Calculations on the NiAs-type platinum monobismuthide (112̄0) surface with r²SCAN yield a work function of 4.37 eV.
With r²SCAN, we obtain for Sr₃Ir₂O₉ [R3̄c, #167] a volume of 13.0 Å³ per atom.
Calculations on ScOsP [Ima2, #46] with HSE yield a calculated band gap of 0.00 eV.
Calculations on In₃AlAs₄ [P4̄3m, #215] with an optimally tuned hybrid (PBE-based, with a spin-orbit correction) yield a calculated excess of the least direct gap over the band gap, by the optimally tuned hybrid of 0.00 eV.